formula, symmetry, system, theory, (0001) out-of-plane strain [%]
rhombohedral PbGe4Se3Te2, "R3m, rhombohedral", +2.4% biaxial strain in the (0001) plane, r2SCAN, -2.817
trigonal Ge2Bi2Te5, -, -0.5% biaxial strain in the (0001) plane, r²SCAN+rVV10, 0.523
rhombohedral WMoS3Se, "R3m, rhombohedral", +3% biaxial strain in the (0001) plane, rev-vdW-DF2, -1.793
rhombohedral In3GaP3As, "R3m, rhombohedral", -2% biaxial strain in the (0001) plane, PBEsol, 1.179
trigonal HfMoN2, "P-3m1, trigonal", +3% biaxial strain in the (0001) plane, PBE, -1.634
rhombohedral ordered AlP0.5As0.5, "R3m, rhombohedral", +0.75% biaxial strain in the (0001) plane, PBE, -0.369
trigonal BeZnS2, "P3m1, trigonal", -3% biaxial strain in the (0001) plane, PBE, 1.383
MnO, R-3m, -2% biaxial strain in the (0001) plane, PBE, 2.139
trigonal YScN2, "P3m1, trigonal", +1% biaxial strain in the (0001) plane, PBEsol, -0.490
trigonal ZrTaNb4N6, "P3m1, trigonal", +1.5% biaxial strain in the (0001) plane, PBEsol, -0.772
wurtzite aluminum antimonide, "P63mc, hexagonal", -3% biaxial strain in the (0001) plane, PBEsol, 1.598
rhombohedral InGaSeTe, "R3m, rhombohedral", -1% biaxial strain in the (0001) plane, PBE+D3(BJ), 0.771
2H-copper gallium oxide, "P63/mmc, hexagonal", +1.6% biaxial strain in the (0001) plane, PBE, -0.652
hexagonal Sc2H3P3O9, "P63/m, hexagonal", +0.75% biaxial strain in the (0001) plane, PBE, -0.155
rhombohedral ordered RuGe0.75Sn0.25, "R3, rhombohedral", +2.4% biaxial strain in the (0001) plane, PBEsol, -1.718
TiCrC2, R-3m, -0.8% biaxial strain in the (0001) plane, PBEsol, 0.494
hexagonal Laves phase NbFe2, -, +2% biaxial strain in the (0001) plane, PBE, -1.334
MgZnO2, P3m1, -0.8% biaxial strain in the (0001) plane, PBE, 0.802
trigonal Fe3Co10Pt, "P3m1, trigonal", -1% biaxial strain in the (0001) plane, PBEsol, 0.589
1T-HfS2, P-3m1, +1.5% biaxial strain in the (0001) plane, PBE+D3(BJ), -0.599
w-boron nitride, -, -2.25% biaxial strain in the (0001) plane, PBE, 0.265
La3AgGeS7, P63, +2% biaxial strain in the (0001) plane, r2SCAN, -1.594
hexagonal LiNbO2 (lithium niobite), "P63/mmc, hexagonal", +1% biaxial strain in the (0001) plane, PBE, -0.310
hexagonal Mo2VReS8, "P-6m2, hexagonal", +1% biaxial strain in the (0001) plane, PBE+D3(BJ), -0.389